formula  space group  case  method  remark  isotropic hyperfine interaction with the ²⁹Si nucleus [MHz]  A_dip(²⁹Si) (A∥ = A_iso + 2A_dip) [MHz]
diamond cubic Si  Fd-3m  Ge on Si's site next to interstitial Cu, charge 0, spin 1/2, about C2v symmetry, nucleus: Si with 3 Si at 2.35 to 2.38 Å, 1 Ge at 2.44 Å and 1 Cu at 2.45 Å, 2.45 Å from the atom with the most spin, mean of 2 alike  PBEsol on HSE06 geometries  probably depends on the cell's size; the isotropic part lacks core polarization  -24.1  0.09
4H-SiC  -  nearest-neighbor Cᵢ–Si_C pair, 4H polytype, charge +1, spin 1/2, on the quasi-cubic site of C, about Cs symmetry, nucleus: Si with 1 C at 1.90 Å and 4 Si at 2.18 to 2.33 Å, part of the defect, 1.9 Å from the atom with the most spin  PBEsol on HSE06 geometries  this charge is never the stable one; the isotropic part lacks core polarization  13.1  -4.48
zinc-blende Si₀.₅Ge₀.₅  F4̄3m  Ir_Si defect, an ordered alloy, charge 0, spin 1/2, about C3v symmetry, nucleus: Si with 4 Ge at 2.40 Å, 7.78 Å from the atom with the most spin, mean of 3 alike  HSE  rough, as it's sensitive to the k-mesh; the isotropic part lacks core polarization  -5.84  -1.26
beta-Si₃N₄  P6₃/m  Hg_Si defect, charge 0, spin 1, about Cs symmetry, nucleus: Si with 4 N at 1.72 to 1.73 Å, 1.73 Å from the atom with the most spin  PBEsol on HSE06 geometries  the isotropic part lacks core polarization  8.72  -0.32
α-quartz SiO₂  P3₂21  nearest-neighbor Zr_Si–Sn_Si pair, charge +1, spin 1/2, about C1 symmetry, nucleus: Si with 4 O at 1.61 to 1.62 Å, 4.73 Å from the atom with the most spin  DD-PBE0 on HSE06 geometries  the isotropic part lacks core polarization  0.70  -0.10
ordered Hf₀.₅Zr₀.₅O₂  Pc  nearest-neighbor Si_Hf–C_O pair, polar orthorhombic phase, Hf and Zr in alternate (001) planes, charge +1, spin 1/2, on the O site with 2 Hf and 1 Zr at a mean 2.11 Å, about C1 symmetry, nucleus: Si with 3 O at 1.65 to 1.70 Å and 1 C at 1.85 Å, part of the defect, 1.85 Å from the atom with the most spin  PBEsol on HSE06 geometries  the isotropic part lacks core polarization  38.4  -3.10
sinoite (Si₂N₂O)  -  Co_Si defect, charge -1, spin 2, about C1 symmetry, nucleus: Si with 1 O at 1.63 Å and 3 N at 1.68 to 1.74 Å, 2.96 Å from the atom with the most spin  DD-PBE0 on HSE06 geometries  the isotropic part lacks core polarization  -0.98  -0.44
monoclinic HfO2  P21/c  Si on Hf's site next to Sr on Hf's site, charge -1, spin 1/2, about C1 symmetry, nucleus: Si with 5 O at 1.67 to 1.84 Å, part of the defect, 3.0 Å from the atom with the most spin  PBEsol on HSE06 geometries  this charge is never the stable one; the isotropic part lacks core polarization  17.0  -0.49